According to r2SCAN, GaTiTaO6 [P4_2nm, No. 102] has a net spin moment of 0.00 μB/atom.
At the r2SCAN level, MnCo4Pb6 [Cm] shows a net spin moment of 0.88 μB/atom.